Calculated properties

* GeF$_{4}$ adsorbate on the (101) surface of α-cristobalite SiO$_{2}$ with a single silanol coverage of 4.9 per nm², undissociated, 0.61 molecules/nm²: r²SCAN+rVV10 (remark: at best metastable, as a reacted form is lower in r2SCAN+rVV10) shortest bond from adsorbate Ge to surface O 2.14 Å, shortest hydrogen bond (O-H···F, from the surface's H to the acceptor) 1.94 Å, largest change in Ge-F bond length on adsorption 0.037 Å